{"compound": "Al9 Co2 Sr1", "space_group": "P6/mmm", "system": "Zn_Co defect, substituted fraction x = 1/4", "method": "AM05", "remark": "doubtful: it includes the strain energy of another functional's geometry", "substitution energy [eV]": 3.0}
{"compound": "B1 C1 Na1", "space_group": "P-6m2", "system": "Ga_B defect, substituted fraction x = 1/12", "method": "r²SCAN+D3(BJ)", "substitution energy [eV]": 2.7}
{"compound": "Hf1 In2", "space_group": "Cmmm", "system": "(010) slab, film thickness 20.2 Å", "method": "AM05", "remark": "doubtful: it includes the strain energy of another functional's geometry", "surface energy [J/m2]": 1.3}
{"compound": "N2 Ru1", "space_group": "Pnnm", "system": "(001) slab, film thickness 4.0 Å", "method": "r²SCAN+SOC", "work function [eV]": 3.7}